Simulation summary

formula; space group; method; elastic constant C44 [GPa]; Poisson's ratio (Hill average)
Zr2PtS4Se2; P3m1, No. 156; MACE-MPA-0+D3(BJ) (machine-learned potential); 10.66; 0.250